First-principles data

Crystal, Space group, System, Functional, Result
ordered Hf0.5Zr0.5O2, "Pc, no. 7", -, GGA-PBEsol, unit-cell parameter a 5.027 Å; b lattice parameter 5.230 Å; cell length c 5.047 Å
CdSbS2Br, "C2/m, no. 12", "Si substituting for Sb (Si(Sb)), Si doping level: 16.7%", GGA-PBEsol, unit-cell parameter a 12.82 Å; b lattice parameter 3.875 Å; cell length c 9.527 Å; average nearest-neighbor distance at the 5-coordinate dopant site 2.496 Å; volume change per atom -0.935 %